First-principles data

SrGa3Al [I4mm] by MACE-MPA-0 (machine-learned potential) -> K0 42 GPa